First-principles data

NiVBaAs2 (space group I-4m2) was studied in PBEsol, where its near-Fermi-level density of states (DOS, window half-width ≈ 0.4 eV) equals 0.575 states/eV per atom, its spin polarisation near the Fermi level equals 39.84 % and its highest spin moment of any atom equals 1.060 μ_B.
Within PBEsol, neutral antisite Pd on the Bi sublattice (site 2 of 3) in Bi4Pd3CaBa2 (space group P-4m2) (cell size N_atoms = 30) is found to have a near-Fermi-level density of states (DOS, window half-width ≈ 0.4 eV) of 0.509 states/eV per atom.
TiAuIn2 (space group P4/mmm) was studied in HSEsol, where its near-Fermi-level density of states (DOS, window half-width ≈ 0.4 eV) equals 0.436 states/eV per atom.
Within HISS, an Ir-for-Pt substitution (12-fold site) in InPt5Ge (space group P4/mmm) (site fraction 1/20) is found to have a near-Fermi-level density of states (DOS, window half-width ≈ 0.4 eV) of 0.363 states/eV per atom.